formula, space group, case, theory, remark, substitution energy [eV]
Cr₃Ir, "Pm3̄n, no. 223", "niobium-on-chromium substitution, 1 out of 24", MS-B86bl, doubtful: it includes the strain energy of another functional's geometry, -0.15
pyrite-type stannic oxide, -, "lutetium-on-tin substitution, 1 out of 8", LDA, doubtful: it includes the strain energy of another functional's geometry, -2.92
Ta7Mo, P4/mmm, "Re substituting for Mo, 1 in 4", r2SCAN+SOC, doubtful: it includes the strain energy of another functional's geometry, -0.71
Sr5As3H, P63/mcm, "S substituting for As, 1 in 12", vdW-DF3-opt1, doubtful: it includes the strain energy of another functional's geometry, -0.68
IrGe₄, "P3₁21, no. 152", "molybdenum-on-germanium substitution (site 1 of 3), 1 out of 24", GGA-PBEsol, -, 1.15
La₂CuAl₆Si₄, "R3̄m, no. 166", "calcium-on-lanthanum substitution, 1 out of 8", HSE, -, 0.76
ilmenite nickel titanium oxide, "R3̄, no. 148", "aluminum-on-titanium substitution, 1 out of 8", TM, not the ground state; doubtful: it includes the strain energy of another functional's geometry, 1.94
cesium nitrite (CsNO₂), "P3₁21, no. 152", "radium-on-cesium substitution, 1 out of 9", r²SCAN, -, -0.84
BeAl₂SiN₄, "I4̄2m, no. 121", "tin-on-aluminum substitution, 1 out of 16", r²SCAN, -, 6.50
CuH₃NCl, "I2₁3, no. 199", "sulfur-on-chlorine substitution, 1 out of 8", LDA, doubtful: it includes the strain energy of another functional's geometry, 1.80
W₅Al₂C₃, "R3̄m, no. 166", "molybdenum-on-tungsten substitution (site 3 of 3), 1 out of 20", MACE-MPA-0 (machine-learned potential), -, -0.29
ordered PtSe₁.₄Te₀.₆, "P1, no. 1", "antimony-on-tellurium substitution (site 3 of 3), 1 out of 6", rev-vdW-DF2, doubtful: it includes the strain energy of another functional's geometry, 0.00
Sr₉In₃O₂, "P3̄, no. 147", "gallium-on-indium substitution (site 1 of 2), 1 out of 9", PET-MAD-S 1.6 (machine-learned potential), -, 0.51
Ir₃Si, "I4/mcm, no. 140", "indium-on-iridium substitution (13-fold site), 1 out of 24", GGA-PBEsol, -, 1.32
Y₆SiS₅, "C2/m, no. 12", "bismuth-on-yttrium substitution (site 1 of 2), 1 out of 18", GGA-PBEsol, -, 4.16
Ir₃Pt, "P4/mmm, no. 123", "nickel-on-platinum substitution, 1 out of 8", r²SCAN, -, 0.02
AuAg₂, "Fddd, no. 70", "zinc-on-silver substitution (next to 8 Ag and 4 Au), 1 out of 16", GGA-PBEsol, -, -0.30
Cs₄Rb₂SbBi, "P6̄m2, no. 187", "barium-on-cesium substitution (next to 1 Bi, 4 Cs, 3 Rb and 3 Sb), 1 out of 16", HSE, doubtful: it includes the strain energy of another functional's geometry, -0.11
V₇Ge, "Pm3̄, no. 200", "aluminum-on-germanium substitution, 1 out of 4", r²SCAN, -, 0.88
Cs₂SrSn₂S₄, "C2/m, no. 12", "aluminum-on-tin substitution, 1 out of 6", r2SCAN+SOC, doubtful: it includes the strain energy of another functional's geometry, -0.58
pyrite-type lead(IV) oxide, -, "germanium-on-lead substitution, 1 out of 16", r²SCAN, -, -1.55
Ca₂Rh₄NiB₄, "Fmmm, no. 69", "hafnium-on-calcium substitution, 1 out of 8", r²SCAN, -, 0.76
C15 NbCr2, Fd-3m, "As substituting for Cr, 1 in 16", MS1, -, -1.79
A15 trichromium silicide, -, "manganese-on-silicon substitution, 1 out of 8", GAM, doubtful: it includes the strain energy of another functional's geometry, 3.52
La₃AuGa₃Ge₂, "P31m, no. 157", "mercury-on-gold substitution, 1 out of 6", HSE, doubtful: it includes the strain energy of another functional's geometry, 0.93
cubic Laves phase TiCo₂, -, "zinc-on-titanium substitution, 1 out of 8", HSE, -, 0.82
CaYS₂, "P6₃/mmc, no. 194", "zirconium-on-calcium substitution, 1 out of 8", HSE, -, 1.70
LaAs₅, "P2₁/m, no. 11", "lead-on-arsenic substitution (5-fold site), 1 out of 30", PET-MAD-S 1.6 (machine-learned potential), -, 0.50
Ca₃Ag₂Zn₂P₄, "P3̄m1, no. 164", "lanthanum-on-calcium substitution (next to 3 Ag, 6 P and 3 Zn), 1 out of 9", PET-MAD-S 1.6 (machine-learned potential), -, -0.33
K₂Zn₃O₄, "C2/c, no. 15", "sulfur-on-oxygen substitution (site 1 of 2), 1 out of 16", r²SCAN, -, 1.19
SrZn₂P₂, "P3̄m1, no. 164", "aluminum-on-zinc substitution, 1 out of 12", PET-OMat-S (machine-learned potential), -, -0.06
Si₅C, "Cmc2₁, no. 36", "germanium-on-carbon substitution, 1 out of 6", r²SCAN, -, -1.12